Simulation summary

titanium(II) hydride, slab model of the (110) surface, about 8 Å thick, with Lu for the outermost Ti
functional: GGA-PBE
E_vac − EF: 2.79 eV

As1 P1(11-20) slab (R3m), 16.3 Å film
functional: GGA-PBE
E_vac − EF: 4.81 eV

ordered W0.8Mo0.2(0001) slab (R-3m), 9.1 Å film
functional: GGA-PBEsol
E_vac − EF: 4.25 eV

half-Heusler TiFeSb(110) slab, 10.4 Å film
functional: GGA-PBEsol
E_vac − EF: 4.16 eV